Boltzmann equation in r2SCAN+U gives ScMo(BO3)2 in R-3 (temperature: 300) a mean phonon Γ/ω at 300 K (r2SCAN+U BTE) of 0.73 % and a relative contribution of phonon coherences to the lattice thermal conductivity at 300 K (BTE, r2SCAN+U) of 1.29 %.